Computed values

ordered Cd0.5Zn0.5S (R3m)
functional: MACE-MPA-0+D3(BJ) (machine-learned potential)
volume: 22.2 A^3/atom

ScCu2InO4 (C2/m), +1.5% uniaxial strain along [001]
functional: PET-OMAD-S+D3(BJ) (machine-learned potential)
volume: 13.0 A^3/atom

Hg3As2 (Pn-3m)
functional: DFT (PBEsol)
volume: 26.6 A^3/atom

Cu2MnPtS4 (I-42m)
functional: DFT (PBE)
remark: doubtful
volume: 18.7 A^3/atom

HfGe (Fm-3m)
functional: DFT (PBE)
volume: 20.1 A^3/atom

ordered SrZr0.5Ti0.5O3 (I4/m), +1.5% isotropic strain within the (001) plane
functional: rigid-ion Morse (force field)
volume: 13.3 A^3/atom

Ni2Ge (P63/mmc)
functional: DFT (PBEsol)
volume: 11.4 A^3/atom

In2Al2NAs3 (Pm), -1.2% uniaxial strain along [100]
functional: SevenNet-0 (machine-learned potential)
volume: 21.6 A^3/atom